Simulation summary

Calculations on a single Pd adatom on Mo(110) with r2SCAN+rVV10 yield a distance to the nearest Mo atom (at the easiest hop's saddle) of 2.50 Å, a height above the clean surface's outermost atom (at the easiest hop's saddle) of 2.02 Å, a Bader charge (at the easiest hop's saddle) of -0.51 e and a magnitude of its Hirshfeld spin moment (at the easiest hop's saddle) of 0.00 μB.